{"formula": "diamond-cubic Ge", "case": "Cu substitutional (Cu_Ge), at the measured lattice, charge 0, spin 1/2, about Cs symmetry, nucleus: Ge with 1 Cu at 2.36 Å and 3 Ge at 2.43 to 2.48 Å, 2.36 Å from the atom with the most spin, mean of 2 alike", "xc": "hybrid DFT (HSE06)", "remark": "probably depends on the cell's size; sensitive to the k-mesh; rough, as it's sensitive to the k-mesh; the isotropic part lacks core polarization", "isotropic ⁷³Ge hyperfine coupling a [MHz]": -43.3, "axial ⁷³Ge hyperfine coupling b (A∥ = a + 2b) [MHz]": -7.96}